Calculated properties

* trigonal Si₃GeSn₂ (space group P3m1, No. 156), -2.25% (0001) biaxial strain: PBEsol cell volume per atom 24.2 Å³/atom
* Sr2CN2O (space group R-3m): PBEsol cell volume per atom 16.5 Å³/atom